Computed values

CrCuP2S6 in No. 14; r2SCAN+rVV10; hull distance 0.0 meV/atom; cohesive energy (E_coh) 3.85 eV atom⁻¹; crystallographic density Dx 3.12 g/cc